First-principles data

Task: estimate the r²SCAN result for YNi2Zn3 (P6/mmm).
Answer: E_form -0.41 eV per atom

Task: estimate the HSE06+D3(BJ) result for Nb2SnSSe5 (P3m1).
Answer: E_form -0.75 eV per atom

Task: estimate the r²SCAN result for Nb3MoRu2 (Cmmm, no. 65).
Answer: E_form -0.28 eV per atom

Task: estimate the r2SCAN+SOC result for Ga2AlBSb4 (I-42m, no. 121) (remark: doubtful: it includes the strain energy of another functional's geometry).
Answer: E_form -0.04 eV per atom

Task: estimate the PET-MAD-S 1.6+D3(BJ) (machine-learned potential) result for Li2AlF5 (P4/mmm, no. 123).
Answer: E_form -3.27 eV per atom

Q: What does HSE06 give for ordered ScAl0.5In0.5 (Fm-3m, no. 225)?
A: The E_form is -0.46 eV per atom.

Task: estimate the vdW-DF2 result for Ru2AlP (P4/mmm, no. 123).
Answer: E_form -0.36 eV per atom

Task: estimate the HSE06 result for Ba2In2O5 (P4/mmm).
Answer: E_form -2.06 eV per atom

Task: estimate the optB86b-vdW result for Sr2Ni2GaGe (P4mm, no. 99).
Answer: E_form -0.45 eV per atom

Q: What does r2SCAN+rVV10 give for Sc3Co6AlIn2 (C2/m, no. 12)?
A: The E_form is -0.20 eV per atom.

Q: What does HSE06 give for tetragonal Cu2CdGeSe4?
A: The E_form is -0.47 eV per atom.

Q: What does HSE06 give for ordered PbSe0.5Te0.5 (P-6m2, no. 187)?
A: The E_form is -0.42 eV per atom.

Task: estimate the PBEsol result for ScZn3 (P63/mmc).
Answer: E_form -0.32 eV per atom

Task: estimate the PBEsol result for beta-Mg3As2 (P-3m1, no. 164).
Answer: E_form -0.61 eV per atom
In experiments on Mg3As2 (phase not stated), the formation enthalpy is -88.8 kcal/mol (298 K).

Q: What does r²SCAN give for SrPtAs2 (P2/m, no. 10)?
A: The E_form is -0.95 eV per atom.

Task: estimate the LDA result for Sn5Si2C (Cmm2, no. 35) (remark: doubtful: it includes the strain energy of another functional's geometry).
Answer: E_form 0.40 eV per atom

Q: What does PBEsol give for La2SiO5 (I41/amd, no. 141)?
A: The E_form is -3.11 eV per atom.

Task: estimate the rSCAN result for Na2MnSnCl6 (R3, no. 146) (remark: doubtful: it includes the strain energy of another functional's geometry).
Answer: E_form -1.62 eV per atom

Q: What does LDA give for Ti2RhN (R-3m, no. 166) (remark: doubtful: it includes the strain energy of another functional's geometry)?
A: The E_form is -1.41 eV per atom.

Q: What does HSE06+D3(BJ) give for Sn3TeSe5 (P3m1)?
A: The E_form is -0.38 eV per atom.

Task: estimate the r²SCAN result for Ga3BN2P2 (P3m1).
Answer: E_form -0.33 eV per atom

Task: estimate the PET-OMat-S (machine-learned potential) result for Ga3Al2N3P2 (R3m, no. 160).
Answer: E_form -0.47 eV per atom

Task: estimate the LDA result for Hf2CrMn3 (R-3m, no. 166) (remark: doubtful: it includes the strain energy of another functional's geometry).
Answer: E_form -0.06 eV per atom

Task: estimate the LDA result for IrAsTe (P213, no. 198).
Answer: E_form -0.47 eV per atom

Q: What does HSE06+D3(BJ) give for La2YF3At6 (Cm, no. 8)?
A: The E_form is -2.64 eV per atom.

Task: estimate the PET-MAD-S 1.6+D3(BJ) (machine-learned potential) result for BeZnS2 (Cm, no. 8).
Answer: E_form -1.17 eV per atom

Task: estimate the PBEsol result for ordered AlP0.4As0.6 (Imm2, no. 44).
Answer: E_form -0.49 eV per atom

Task: estimate the HSE06 result for ordered Ga0.25Al0.75As (P3m1, no. 156).
Answer: E_form -0.58 eV per atom

Q: What does SevenNet-l3i5 (machine-learned potential) give for Ti3RuCN3 (Pmm2)?
A: The E_form is -1.03 eV per atom.

Q: What does MACE-MPA-0+D3(BJ) (machine-learned potential) give for ScGaO3 (R-3c, no. 167)?
A: The E_form is -2.77 eV per atom.

Q: What does HSE06 give for TaWSi2C4 (P3m1)?
A: The E_form is 0.11 eV per atom.

Q: What does rSCAN give for zinc blende Si0.5Ge0.5 (F-43m, no. 216)?
A: The E_form is 0.02 eV per atom.